At the r2SCAN (VASP) level, In on Al's site at the coherent twin boundary on (111) in Al [Fm-3m] shows a net atomic charge of In from Bader analysis, site nearest the fault plane of -0.8 e, a d_min(In–Al) at the site closest to the fault plane of 2.885 Å, a distance of the In atom from its nominal position when occupying the site nearest the fault plane of 0.00 Å, a Bader charge of In far from the fault of -0.8 e, a minimum In–Al distance far from the fault plane of 2.884 Å and a distance of the In atom from its ideal site in the bulk-like region far from the fault of 0.00 Å.
According to RPBE//rev-vdW-DF2, CH3NHC adsorbed on Si-terminated MnP-type RhSi(011) (axes b < a < c) (remark: the same calculation in rev-vdW-DF2 missed its lab check) has a ΔEf (vs. CH4(g), NH3(g), H2(g)) of 3.55 eV.
According to r2SCAN+rVV10//rev-vdW-DF2, the reaction SiH4* → SiH3* + H* on Ni-terminated δ-Ni2Si(100) (axes b < a < c) precovered with 1.9 (EtCp) per nm² (1.57 nm² surface supercell) (remark: not checked against measurements; it may split as it lands) has a reaction energy for separately adsorbed reactants and products of 0.02 eV.
At the LAK on r2SCAN geometries level, a hydroxyl's O at interstitial H (charge +1) in a-InGaZnO4 (cooling rate 3 K/ps) (remark: such values missed their lab check; a learned potential made the glass; some sites include a lasting rearrangement of the glass) shows a mean magnitude of the ¹⁷O quadrupolar coupling constant C_Q over 26 sites of 5.54 MHz, a lowest absolute value of C_Q(¹⁷O) across 26 sites of 3.10 MHz, a highest absolute value of C_Q(¹⁷O) across 26 sites of 7.45 MHz, a SD (1σ) of abs(C_Q) for ¹⁷O over 26 sites of 0.95 MHz, a ¹⁷O NMR quadrupolar coupling magnitude abs(C_Q), averaged over the 4 sites with 2 O–In and 1 O–Zn bonds each of 5.96 MHz and a ¹⁷O NMR quadrupolar coupling magnitude abs(C_Q), averaged over the 3 sites with 1 O–In and 1 O–Ga bonds each of 5.34 MHz.
According to ωB97M-V//ωB97X-D3(BJ), the gas-phase dissociative electron attachment e⁻ + BH3(AsH3) → BH2(AsH3) + H⁻ (remark: not checked against measurements) has a minimum energy thermochemically required for the reaction at 0 K of 3.34 eV.
According to binary-encounter-Bethe (BEB) theory on Hartree-Fock orbitals with an ωB97M-V threshold, gaseous BMe2(StBu) (name: (tert-butanethiolato)dimethylborane) (remark: not checked against measurements) has a peak total electron-impact ionisation cross-section of 21.7 Å² and an electron energy E_max at peak ionization cross section of 72 eV.
According to r2SCAN+rVV10//rev-vdW-DF2, the reaction Rh(C2H4)2(acac)(g) + 23/2 O3(g) → Rh(s) + 2 C2H4(g) + 5 CO2(g) + 23/2 O2(g) + 7/2 H2O(g) (acac: acetylacetonate) (remark: this method missed its lab check, putting depositions too far uphill) has an electronic energy of reaction of -43.61 eV, a reaction free energy ΔG(T = 200 °C, pi = 1 bar for each gas) of -50.17 eV, a reaction free energy ΔG(T = 300 °C, pi = 1 bar for each gas) of -51.55 eV and a reaction free energy ΔG(T = 400 °C, pi = 1 bar for each gas) of -52.89 eV.
At the DD-RSH-CAM level, a substitutional Cd impurity at the Ta site (Cd_Ta) in B-tantalum(V) oxide [C2/c] shows a transition level (+/2-) above Ev of 2.18 eV, a transition level (+/2-) below Ec of 3.48 eV, a triple acceptor level (2-/3-) above Ev of 2.48 eV and a triple acceptor level (2-/3-) below Ec of 3.17 eV.
According to PBEsol ΔSCF on r2SCAN+rVV10 geometries, an O atom (bonded to C and Si, and to Al of the surface) of intact adsorbed Si(OEt)4 on clean α-Al2O3(0001) surface (coverage = 0.73/nm2) (remark: not checked against measurements) has a ΔEB(O 1s) relative to O bound to C and Si in gaseous Si(OC₂H₅)₄ of 1.32 eV.
According to scalar-relativistic Hartree-Fock, a two-atom system of uncharged Nb and Ba in free space (most stable electronic state found, E = 0 for the dissociated atoms) (remark: not checked against measurements) has a V(r = 0.35 Å) of 8672.3 eV, a V(r = 0.4 Å) of 5972.8 eV, a V(r = 0.45 Å) of 4304.9 eV, a V(r = 0.5 Å) of 3201.1 eV, a V(r = 0.6 Å) of 1839.7 eV and a V(r = 0.7 Å) of 1073.0 eV.
At the ωB97M-V//ωB97X-D3(BJ) level, gaseous FeCpEt(CO) (name: carbonyl(cyclopentadienyl)(ethyl)iron) (remark: not checked against measurements; a ground state's spin is unsure) shows a first vertical ionization energy of 6.88 eV and an ionization energy (adiabatic) of 6.67 eV.
According to ωB97X-D3(BJ), the transition state for the gas-phase ligand-exchange reaction TaF5 + SiH2Cl2 → TaHF4 + SiHCl2F (on the singlet potential energy surface) has an imaginary-mode wavenumber (magnitude) of 92 1/cm, a length of the additional Ta-Si bond between the two reactants of 3.02 Å, a MBO of the extra Ta–Si bond between the two reactants of 0.16 and a net charge of the first reactant fragment from Hirshfeld population analysis of 0.03 e.
At the RPBE//r2SCAN+rVV10 level, RuAl (110) surface, bare before adsorption, with 4.0 × 10¹⁴ Cl atoms/cm² adsorbed (surface unit cell of 1.00 nm²) (remark: r2SCAN+rVV10 missed its lab check on level shifts; r2SCAN+rVV10's magnetism here may be an artefact) shows an electronic work function of 4.79 eV and a change in surface work function compared with the surface before modification of 0.21 eV.
According to ωB97M-V//ωB97X-D3(BJ), the gas-phase abstraction Ir(acac)(CO)2 + Cl → Ir(CH3C(O)CHC(CH2)O)(CO)2 + HCl (acac: acetylacetonate) (remark: this method missed its lab check on activation energies) has an activation enthalpy ΔH‡ at 298 K for the doublet pathway from isolated reactants of -6.0 kJ/mol.
According to HSE06 ΔSCF on r2SCAN geometries, a C–Si defect pair (C_Ge–Si_Ge) in diamond-cubic germanium [Fd-3m] (at the measured lattice, charge 0, atom: C with 1 Si at 1.98 Å and 3 Ge at 2.12 Å, part of the defect) (remark: such values missed their lab check; one k-point can split like atoms by about 0.3 eV) has a ΔEB(C 1s) relative to C_Ge (q = 0) of -0.01 eV.
At the DD-PBE0 on HSE06 geometries level, a substitutional O impurity at the C site (O_C) in 3C-carborundum (3C polytype, charge +1, spin 1/2, about Td symmetry, nucleus: C with 4 Si at 1.88 to 1.89 Å, 4.66 Å from the atom with the most spin, mean of 12 alike) (remark: the cell is far too small for this state) shows a ¹³C isotropic hyperfine parameter a_iso of 19.0 MHz, a dipolar part of the ¹³C hyperfine interaction, (A∥ − A_iso)/2 of 0.03 MHz and a local spin population from Voronoi analysis of 0.004 electrons.
At the r2SCAN+rVV10 level, a 180° domain wall of (010) orientation in ZrO2 in its polar orthorhombic Pca2_1 structure (with the tetragonal pattern reversed and the polar layers in register, which is locally Pbca, strained across the polar axis by -3% along a and 0% along b) (remark: not checked against measurements) shows a DW energy of -42 mJ/m², a barrier for the whole wall to move one step, with oxygen staying in its cation tetrahedron of 324.1 mJ/m², a lattice depinning field of a rigid domain wall at 0 K for the path keeping oxygen in its cation tetrahedron of 19 MV/cm, a ΔP across the wall (O staying in its cation tetrahedron) of 115.8 μC/cm2 and a wall-normal expansion of -3 pm.
According to rev-vdW-DF2, the C(CH2CH3)CH2CH2CH2CH ring adsorbed on Ru(0001) (remark: this method missed its lab check on binding energies) has a ΔG of adsorption at 200 °C and a pressure of 10 Pa, harmonic adsorbate model of -0.29 eV, a ΔG of adsorption at 300 °C and a pressure of 10 Pa, harmonic adsorbate model of -0.01 eV and a ΔG of adsorption at 400 °C and a pressure of 10 Pa, harmonic adsorbate model of 0.28 eV.
At the r2SCAN+rVV10 level, one H2O molecule in hydrogenated amorphous silicon carbonitride (SiCN:H) with 39% H (modelled as Si36N22C28H54) (at one cell's lowest site, centred 1.84 Å from the nearest atom of the undisturbed glass, closest contact O to H 1.83 Å) (remark: not checked against measurements; the glass is a bond-switching model; for the intact gas, which may also react with the glass) shows an insertion energy (from the gas phase, negative when bound) of -0.67 eV and a ZPE term in the dissolution energy of 0.09 eV.
According to PW6B95-D3(BJ)//ωB97X-D3(BJ), the MoO2(N(CH3)2)F + SiH3F channel of the bimolecular gas-phase MoO2F2 + SiH3N(CH3)2 reaction (remark: not checked against measurements) has an enthalpic barrier at 298 K from infinitely separated reactants along the singlet reaction path of -31.0 kJ/mol.
At the B2GP-PLYP-D3(BJ)//ωB97X-D3(BJ) level, the gas-phase dissociative ionization e⁻ + ZrCl4(OMe2) → ZrCl4 + Me2O⁺ + 2 e⁻ (remark: not checked against measurements) shows a minimum energy thermochemically required for the reaction at 0 K of 10.63 eV.
According to HSE06 ΔSCF on r2SCAN+rVV10 geometries, an O atom (in C3H6O2; bonded to C, and to Si of the surface) of reacted EtCOOH (inserted into a surface Si-Si bond) on Si(100)-(2×1):H,OH with one of each on every dimer and all OH along the same edge of the row (coverage = 0.85/nm2) (remark: not checked against measurements; other products may be lower) has a core-level O 1s binding-energy shift (relative to O bonded to C in gaseous EtCOOH) of -1.75 eV.
At the r2SCAN with a full core hole level, an O atom (of a hydroxyl; neighbours In at 2.12 Å (which has 5 O), In at 2.31 Å (6 O); H at 0.979 Å; 0.98 Å from the defect) at interstitial H (charge +1; as a hydroxyl; nearest metals In at 2.5 Å, Ga at 2.6 Å, In at 2.7 Å, In at 2.7 Å and In at 2.8 Å) in amorphous InGaZnO_x (In/Ga/Zn molar ratio 3/1/1) (remark: such values missed their lab check; a learned potential made the glass) shows an O K-edge XANES onset shift (same atom, with defect minus without) of 2.12 eV and a change in oxygen K-edge X-ray absorption centroid energy from that of the same atom without the defect of 1.11 eV.
At the harmonic transition-state theory on RPBE//rev-vdW-DF2 level, decomposition of surface-bound SiH3OC(CH3)(CHC(CH3)(O)) to adsorbed acetylacetonate and adsorbed SiH3 on molybdenum (111) (acac: acetylacetonate) (remark: a lower, chelated state may have been missed; it probably has a faster way to split; only an estimate, as no saddle converged) shows a 200 °C forward rate constant, log10(k/s⁻¹) of 12.7, a 300 °C forward rate constant, log10(k/s⁻¹) of 12.7 and a 400 °C forward rate constant, log10(k/s⁻¹) of 12.7.
At the r2SCAN-D4//PBE0-D3(BJ) level, the gas-phase reaction WOF4(OH2) → WOF4 + H2O (remark: this method missed its lab check) shows a bond dissociation enthalpy at 298 K of 70.9 kJ/mol.
At the r2SCAN level, an O atom (bonded to 3 In and 1 Ga; 2.47 Å from the defect) at an O vacancy holding one H (charge -1; as H on metal; the missing O was bonded to 2 In and 1 Ga; nearest metals In at 1.4 Å, In at 1.9 Å, Ga at 2.2 Å, In at 3.4 Å and In at 3.4 Å) in In-Ga-O in the amorphous phase (In:Ga at. ratio 2:1) (remark: not checked against measurements; a learned potential made the glass; metals trap two of the electrons, and in HSE06 such forms are almost never as stable as charge +1; without the cell's charged background, about 0.2 eV higher per unit of positive charge; with the core hole its sign may differ) shows an initial-state O 1s core-level shift (CLS) from the mean O binding energy in the defect-free film of 0.29 eV and an O 1s binding energy shift without final-state effects, relative to the same atom in the absence of the defect of 0.19 eV.
According to RPBE + dilute-defect thermodynamics, a Si-on-Ti antisite (Si_Ti) in TiSi (titanium monosilicide) [Pnma] (remark: not checked against measurements) has an apparent activation energy of defect formation at 300 °C in the perfectly stoichiometric compound of 3.25 eV, an E_f^eff (300 °C, 0.2 at.% excess Si) of 0.00 eV and an E_f^eff (300 °C, 0.2 at.% excess Ti) of 6.42 eV.
According to ωB97M-V//r2SCAN+rVV10, MoO2Cl2(ads) on Si0.5Ge0.5(100)-(2×1)-Cl, with two Cl per dimer, one on each atom (molecular adsorption, coverage 0.82 nm⁻²) (remark: not checked against measurements; one random arrangement of the alloy; at best metastable, as a reacted form is lower in r2SCAN+rVV10) has an adsorbate binding energy Eb (more negative = stronger binding) of -0.45 eV.
According to r2SCAN+rVV10, a surface Si atom (bonded to 3 O, and to O of the adsorbate; 0.9 Å below the adsorbate-free surface's top heavy atom) beside reacted H2O (split into OH (on Si) and H (on O)) on dehydrated a-SiO2 (strained, exposed Si sites, 1.4 free OH nm⁻²) (coverage = 0.69/nm2) (remark: one small patch, and a learned potential made the glass; the surface is metastable, as it has a lower form; other products may be lower) has a length of the shortest silicon–oxygen bond of 1.63 Å, a longest Si-O bond distance of 1.65 Å and a surface–adsorbate Si–O bond length of 1.63 Å.
At the harmonic transition-state theory on rev-vdW-DF2 level, the decomposition of adsorbed AlH(N(CH3)2) to adsorbed Al(N(CH3)2) and an adsorbed hydrogen atom on the Al/Rh-terminated (110) surface of RhAl (remark: this method missed its lab check on barriers) shows a 200 °C forward rate constant, log10(k/s⁻¹) of 13.0, a 300 °C forward rate constant, log10(k/s⁻¹) of 13.1, a 400 °C forward rate constant, log10(k/s⁻¹) of 13.1 and a log10 of the reverse rate coefficient in s⁻¹ per surface site at 300 °C, for unit coverages of the reacting species of 12.2.
At the r2SCAN-D4/SMD//B3LYP-D4 with no outer waters level, the aqueous conversion of [MoO2(C2H3O2)(OH)(H2O)2] (distorted octahedral, singlet, ligand bound by 1 carboxyl O) to [MoO2(C2H3O2)(OH)] (trigonal bipyramidal, singlet, ligand bound by 2 carboxyl O) (balanced by liquid water; ligand, in any protonation state: acetate) (remark: not checked against measurements) shows a change in standard Gibbs free energy at 25 °C of 1.5 kJ/mol.
According to rev-vdW-DF2, an ordered monolayer of the thiol C12H10S (R-SH → RS* + H*, R = biphenyl-4-yl, H* on a surface anion) on bare monoclinic HfO2(001) (2.53 molecules per nm², 2 per cell) (remark: this kind of calculation missed its lab check; such changes were mostly too negative; includes a rearrangement of the surface) has a ΔWF upon coating (vacuum-level offset, band bending not included) of -0.58 eV.